Simulation summary

## dried a-SiO2 with strained, exposed Si sites and 1.4 free OH/nm², MoCl5 adsorbed on a full inhibitor layer of aniline (bound by aniline → C6H6N* + H*; 1.4 per nm²), less one molecule per cell,, cell footprint 1.45 nm²
transition-state theory on rev-vdW-DF2//r²SCAN+rVV10 results
remark: not checked against measurements; one patch of a glass that a learned potential made; the slab has a lower form; with estimated vibrations
Arrhenius activation energy of molecular desorption (400 °C): 0.58 eV
log10 of the rate constant of molecular desorption in s⁻¹ (250 °C): 11.7
log10 of the rate constant of molecular desorption in s⁻¹ (400 °C): 12.9

## amorphous Si3N4 with 4.3 NH2 and 4.3 NH per nm², tricarbonyl(trimethylenemethane)ruthenium adsorbed on a full inhibitor layer of CF3COOH (bound by CF3COOH + NH2* → C2O2F3* + NH3; 3.4 per nm²), less one molecule per cell,, 1.16 nm² cell
transition-state theory on ωB97M-V//r²SCAN+rVV10 results
remark: not checked against measurements; one patch of a glass that a learned potential made; the slab has a lower form; with estimated vibrations
Arrhenius activation energy of molecular desorption (250 °C): 0.67 eV
log10 of the rate constant of molecular desorption in s⁻¹ (150 °C): 9.5
log10 of the rate constant of molecular desorption in s⁻¹ (250 °C): 11.1
log10 of the rate constant of molecular desorption in s⁻¹ (350 °C): 12.1

## clean Ru(0001) surface, trichloro(cyclopentadienyl)hafnium adsorbed on a full inhibitor layer of aniline (bound by aniline → C6H6N* + ½ H2; 1.9 per nm²), less one molecule per cell,, cell footprint 1.57 nm²
transition-state theory on rev-vdW-DF2//r²SCAN+rVV10 results
remark: not checked against measurements; with estimated vibrations
Arrhenius activation energy of molecular desorption (250 °C): 2.15 eV
log10 of the rate constant of molecular desorption in s⁻¹ (150 °C): -6.5
log10 of the rate constant of molecular desorption in s⁻¹ (250 °C): -1.6
log10 of the rate constant of molecular desorption in s⁻¹ (350 °C): 1.7

## bare W(110), MoOCl4 adsorbed on a full inhibitor layer of ethanol (bound by EtOH → C2H5O* + ½ H2; 6.7 per nm²), 1.48 nm² cell
transition-state theory on optB88-vdW//r²SCAN+rVV10 results
remark: not checked against measurements; each molecule is taken to wait as the bound ion; the adsorbed precursor is ionized, so this holds only at about one per cell; with estimated vibrations
Arrhenius activation energy of molecular desorption (400 °C): 2.03 eV
log10 of the rate constant of molecular desorption in s⁻¹ (250 °C): -3.0
log10 of the rate constant of molecular desorption in s⁻¹ (400 °C): 1.4
log10 of the rate constant of molecular desorption in s⁻¹ (550 °C): 4.2